Calculated properties

Ga₂Te₅ (digallium pentatelluride) in #36, under uniaxial strain of +0.8% in the [100] direction by PET-MAD-S 1.6+D3(BJ) (machine-learned potential) → volume 32.2 A^3/atom
Ir3Co2 in Cmmm by r2SCAN (remark: doubtful) → volume 13.0 A^3/atom